First-principles data

Ce₂F₄Te in R-3m, no. 166 by r2SCAN+U → mean Bader basin volume (Ce) 17.9 Å³, mean Bader basin volume (Te) 39.1 Å³, mean Bader basin volume (F) 12.2 Å³
Ni3GaGe3 in R-3 by DFT-r2SCAN → mean Bader basin volume (Ni) 12.7 Å³, mean Bader basin volume (Ga) 13.4 Å³, mean Bader basin volume (Ge) 16.5 Å³
Ca4Ag2O in I4/mmm by DFT-r2SCAN → mean Bader basin volume (Ca) 15.5 Å³, mean Bader basin volume (Ag) 46.3 Å³, mean Bader basin volume (O) 16.7 Å³
S₂₇Sb₁₇ in P1, no. 1 by r2SCAN+rVV10 → mean Bader basin volume (Sb) 21.1 Å³, mean Bader basin volume (S) 27.0 Å³
Ag₅CaSc₄ in P4/mmm, no. 123 by DFT-r2SCAN → mean Bader basin volume (Ca) 15.0 Å³, mean Bader basin volume (Sc) 12.2 Å³, mean Bader basin volume (Ag) 28.9 Å³
Cl₆MgTlV in C2/c, no. 15 by r2SCAN+U+rVV10 → mean Bader basin volume (Tl) 32.6 Å³, mean Bader basin volume (Mg) 5.4 Å³, mean Bader basin volume (V) 9.4 Å³, mean Bader basin volume (Cl) 31.1 Å³
S₅SnTeTl₂ in Cmc2₁, no. 36 by r2SCAN+rVV10 → mean Bader basin volume (Tl) 28.1 Å³, mean Bader basin volume (Sn) 18.1 Å³, mean Bader basin volume (Te) 21.3 Å³, mean Bader basin volume (S) 28.6 Å³
LaCrRuO6 in P-1 by r2SCAN+U → mean Bader basin volume (La) 19.1 Å³, mean Bader basin volume (Cr) 6.8 Å³, mean Bader basin volume (Ru) 9.8 Å³, mean Bader basin volume (O) 13.5 Å³